Computed values

Q: What does PBEsol give for the (11-20) Cd1 Te3 Zn2 surface (P3m1, No. 156) (8.9 Å thick film) (remark: doubtful: it includes the strain energy of another functional's geometry)?
A: The surface energy γ is 0.36 J m⁻².

Q: What does r2SCAN give for the (001) surface of wolframite InTaO4 (P2/c) (7.8 Å film)?
A: The surface energy γ is 1.58 J m⁻².

Q: What does MEAM (force field) give for the (110) Co2 Fe3 Ni1 surface (P4/mmm, No. 123) (6.1 Å thick film)?
A: The surface energy γ is 2.24 J m⁻².

Q: What does PBEsol give for the (100) surface of Co2NiAl (I4/mmm) (5.3 Å film)?
A: The surface energy γ is 2.58 J m⁻².

Task: estimate the PBE result for the (10-10) surface of CrMnTe2 (P-3m1) (14.2 Å film) (remark: doubtful: it includes the strain energy of another functional's geometry).
Answer: surface energy γ 0.46 J m⁻²

Q: What does r2SCAN give for the (100) Ag3 Al1 surface (Pmmn, No. 59) (9.2 Å thick film)?
A: The surface energy γ is 0.96 J m⁻².

Q: What does r2SCAN give for the (11-20) dibarium nitride surface (R-3m, No. 166) (9.9 Å thick film)?
A: The surface energy γ is 0.33 J m⁻².

Q: What does r2SCAN give for the (100) Al1 Si2 Y2 surface (Immm, No. 71) (6.1 Å thick film)?
A: The surface energy γ is 1.49 J m⁻².